Calculated properties

## Sn4PbGeS2Te4 [Cm]
PBEsol results
theoretical Eg (direct): 0.249 eV

## MnAl2S2Se2 [P1]
PBEsol+SOC results
maximum site-projected spin moment: 4.264 μB
largest orbital moment magnitude on any atom: 0.010 μB

## triclinic Na2HgSnSe3S [P1]
DD-RSH-CAM results
theoretical VBM–CBM gap: 2.7 eV

## trigonal MgYNi2Bi2 [P-3m1]
r2SCAN results
atomic volume: 20 Å³ per atom

## rhombohedral VMoF6 [R-3], +2.25% uniaxial strain along [11-20]
HISS results
theoretical VBM–CBM gap: 3.8 eV

## Ac2Lu2Te5S [Cm]
HSE06 results
atomic volume: 33 Å³ per atom

## tetragonal Zr2Ti2PbAs [I4mm]
HSE06 results
formation enthalpy: -0.7 eV per atom

## orthorhombic Ga2AlB2N5 [Imm2], at 6 GPa
HSE06 results
theoretical VBM–CBM gap: 4.2 eV

## orthorhombic Li2MgBrCl3 [Amm2]
PBEsol results
Hill shear modulus: 15.46 GPa
polycrystalline Young's modulus (Hill): 38.61 GPa
maximum phonon frequency at Γ (simulation cell): 369.0 cm-1
enthalpy of mixing ΔH_mix from the Cmmm end members Li2MgBr4 and Li2MgCl4: 5.511 meV atom⁻¹
VRH Poisson's ratio: 0.249
aggregate compressional wave velocity VP: 4.163 km/s

## cubic TiNbTa4 [F-43m], on the lattice of TiNbCr4
MACE-MPA-0 (machine-learned potential) results
remark: without LO-TO splitting
highest optical phonon frequency at Γ: 386 cm-1

## Cs4AuAgAs2 [C2/m]
AM05 results
formation enthalpy: -0.4 eV per atom

## cubic PtPd6Cu [Fm-3m]
r2SCAN+SOC results
atomic volume: 15 Å³ per atom